Calculated properties

Calculations on the (001) face of Pb3 Sn1 Te4 [P4/mmm] (terminated by PbTe over PbTe and SnTe, from the bulk band edges) with DFT-HSE06 yield an ionisation energy of 4.32 eV.

Calculations on the (100) face of Cu1 O5 Ti2 [C2/c] (terminated by O over Ti, from the bulk band edges) with DFT-r2SCAN yield a CBM depth below vacuum of 5.10 eV.

With DFT-r2SCAN, we obtain for the (301) face of Ge1 In2 S4 [Pnma] (terminated by 2 S over 2 S and In) a computed band gap at the surface of 0.78 eV.

Calculations on the (0001) face of Bi1 O6 Ru2 [P-31m] (terminated by 3 O over 2 Ru) with DFT-r2SCAN yield a vacuum work function of 7.78 eV.

Calculations on a Te vacancy (V(Te)) in Mg1 Te3 Zn2 [Cc] (Wyckoff site 4a, x = 0.37, y = 0.24, z = 0.63) with r²SCAN+rVV10 with HSE06 band edges (remark: further charges may be stable) yield a ZPL for capture of a valence-band hole (initial charge state +1) of 1.42 eV, a relaxation energy for hole capture in charge state +1 of 1.04 eV, a mean phonon energy ħω for hole capture at q = +1 of 14 meV, a lower bound to the Huang-Rhys S factor for hole capture at a centre in charge state +1 of 72.3 and a classical barrier for nonradiative hole capture in charge state +1 of 0.03 eV.

Calculations on a Ti–Ge defect pair (Ti(Zr)–Ge(Zr)) in monoclinic ZrO2 [P21/c] with DFT-r2SCAN yield a metastable trap level Et − Ev (0/1−) of 3.29 eV and a metastable trap level Et − Ev (1−/2−) of 2.75 eV.

With DFT-r2SCAN, we obtain for the (001) face of monoclinic La2Ti2O7 (terminated by O over O, La, O, O and La, from the bulk band edges) a CBM depth below vacuum of 3.44 eV.

With DFT-r2SCAN, we obtain for the (100) face of As1 Li1 O3 [C2/c] (terminated by half a plane of Li over O, from the bulk band edges) an ionisation energy of 6.84 eV.

Calculations on a Ga-on-Se antisite defect (Ga(Se)) in chalcopyrite CuGaSe2 with r²SCAN with HSE06 band edges (remark: further charges may be stable) yield a number of unpaired electrons (q = 0) of 1 and a number of unpaired electrons (q = -1) of 0.00.

With r²SCAN with HSE06 band edges, we obtain for the Sr self-interstitial (Sr(i)) in tetragonal SrMoO4 (remark: further charges may be stable) a number of unpaired electrons (q = +2) of 0.00, a number of unpaired electrons (q = +1) of 1 and a number of unpaired electrons (q = 0) of 2.

With DFT-r2SCAN, we obtain for an O–Na defect pair (O(F)–Na(Ca)) in fluorite CaF2 (remark: the host may rearrange around O_F(+2)) a pair binding energy ((Na(Ca)–O(F))^•• from Na(Ca)^× + O(F)^••, energy cost of separating the pair) of 1.26 eV.

With DFT-r2SCAN, we obtain for the (010) face of As4 Ca3 Si2 [P21/c] (terminated by Ca2As over As, from the bulk band edges) a CBM depth below vacuum of 3.30 eV.